DFT results

compound; system; functional; remark; electronic reaction energy ΔEr [eV]; free energy change of the reaction at 200 °C, 1 bar of each gas [eV]; free energy change of the reaction at 300 °C, 1 bar of each gas [eV]; free energy change of the reaction at 400 °C, 1 bar of each gas [eV]
reaction Ru(Me-amd)2(CO)2(g) + 2/5 (CH3)3CNH2(g) → Ru(s) + 16/5 CH3NHCHCH2(g) + 2 CO(g) + 3/5 N2(g); Me-amd: N,N'-dimethylacetamidinate; optB88-vdW//rev-vdW-DF2; this method missed its lab check, putting depositions too far uphill; 3.89; 0.49; -0.16; -0.81
the reaction MoH2Cp2(g) + 4 CH3CH2OH(g) → Mo(s) + 4 CH3CHO(g) + 5 C2H4(g); -; optB88-vdW//rev-vdW-DF2; this method missed its lab check, putting depositions too far uphill; 3.16; -0.69; -1.40; -2.10